| Formula | System | Functional | N(E) within ~0.4 eV of EF [states/eV per atom] | Electron spin polarization in an energy window around EF [%] | Largest on-site spin moment [Bohr magnetons] |
|---|---|---|---|---|---|
| ordered Hf₀.₅Zr₀.₅VS₁.₅Se₂.₅ | 2D form | DFT (LDA) | 0.508 | 12.94 | 0.508 |